First-principles data

Crystal, Symmetry, Theory, Bader volume averaged over Bi sites [Å^3], Bader volume averaged over I sites [Å^3]
Bi9I2, P21/m, r2SCAN+rVV10, 35.4, 44.9